| Compound | Symmetry | Method | Second-order elastic constant C33 [GPa] | Second-order elastic constant C44 [GPa] | Second-order elastic constant C66 [GPa] | experiment |
|---|---|---|---|---|---|---|
| CsTi3Bi5 | P6/mmm, no. 191 | AM05 | 14.7 | 7.6 | 25.1 | - |
| geikielite (magnesium metatitanate) | R-3, no. 148 | LAK | 287 | 85.6 | 102 | - |
| CeRhAs | Pnma, no. 62 | r2SCAN+D3 | 221 | 32.5 | 42.0 | - |
| LiH | Fm-3m | optB88-vdW | 79.5 | 51.0 | 51.0 | C44 = 47.2 GPa (0 K, adiabatic, 7Li isotope) |